Computed values

formula & space group & theory & magnetic moment per atom [μB per atom] \\
\hline
LaTiN2 (lanthanum titanium nitride) & P4/nmm & r2SCAN+rVV10 & 0.00 \\